Simulation summary

We ran ωB97M-V without VV10//ωB97X-D3(BJ) on gaseous Ni(C2Me2)(CO)2 (name: (2-butyne)dicarbonylnickel) and found that its molecular dipole moment is 1.82 D. We ran scalar-relativistic r2SCAN on a single gas-phase pair of neutral Na and P atoms (lowest state identified, negative values mean the phosphorus end is negative) and found that its μ(R = 2.4 Å) is -6.80 D. When gaseous Co(CH2CHCH2)(CO)3 is calculated with PBE0-D3(BJ), the permanent dipole moment is 2.04 D, the energy of the highest occupied molecular orbital (HOMO) is -6.68 eV, the theoretical energy gap between the HOMO and LUMO is 5.76 eV, the zero-point vibrational energy is 255.3 kJ/mol and the standard entropy S° at 298 K is 425 J/(mol K). We ran rev-vdW-DF2 on gaseous CuC6H18NSi2, the monomer of Cu4(hmds)4 (from the crystal with space group P2/c, 2 formula units per primitive cell) and found that its molecular dipole moment is 2.25 D. We ran rev-vdW-DF2 on gaseous Ta(iPr-famd)(NMe2)3(N3) (from the crystal with space group P212121, 4 formula units per primitive cell) and found that its molecular dipole moment is 4.46 D and its ⟨Ta–N⟩ is 2.104 Å. When gaseous Sn(C9H18NO)(hmds) (C9H18NO has SMILES CC(C)(C)N=C([O-])C(C)(C)C) (from the crystal with space group P21/c, 4 formula units per primitive cell) is calculated with rev-vdW-DF2, the molecular dipole moment is 3.45 D, the ⟨Sn–O⟩ is 2.204 Å and the ⟨Sn–N⟩ is 2.216 Å. When gaseous Rh(C12H21Si)(C2H4)2 (C12H21Si has SMILES Cc1c(C)c([Si](C)(C)C)[c-](C)c1C) (from the crystal with space group P-1, 2 formula units per primitive cell) is calculated with rev-vdW-DF2, the molecular dipole moment is 2.06 D and the ⟨Rh–C⟩ is 2.193 Å. When a single gas-phase pair of neutral Y and W atoms (lowest state identified, negative values mean the tungsten end is negative) is calculated with scalar-relativistic r2SCAN, the μ(R = 0.35 Å) is -1.76 D, the μ(R = 0.4 Å) is -0.05 D, the μ(R = 0.45 Å) is -1.64 D, the μ(R = 0.5 Å) is -0.52 D, the μ(R = 0.6 Å) is 1.05 D and the μ(R = 0.7 Å) is 0.92 D. When gaseous SnCl4(NMe3) (name: tetrachloro(trimethylamine)tin) is calculated with ωB97M-V without VV10//ωB97X-D3(BJ), the molecular dipole moment is 7.00 D. We ran ωB97M-V without VV10//ωB97X-D3(BJ) on gaseous HfF4(NHMe2) (name: (dimethylamine)tetrafluorohafnium) and found that its molecular dipole moment is 5.82 D. When gaseous Sc(iPr)3 is calculated with PBE0-D3(BJ), the μ is 0.89 D, the HOMO eigenvalue is -5.60 eV, the theoretical HOMO/LUMO gap, ΔE$_H$-L is 4.92 eV, the ZPVE is 716.2 kJ/mol, the standard entropy S° at 298 K is 536 J/(mol K) and the wavenumber of the strongest IR-active mode in the harmonic approximation is 2972 cm⁻¹. When gaseous [AlMe2(NH2)]2 is calculated with PBE0-D3(BJ), the μ is 0.02 D, the HOMO eigenvalue is -7.29 eV, the theoretical HOMO/LUMO gap, ΔE$_H$-L is 6.76 eV, the ZPVE is 520.8 kJ/mol, the standard entropy S° at 298 K is 483 J/(mol K) and the wavenumber of the strongest IR-active mode in the harmonic approximation is 817 cm⁻¹.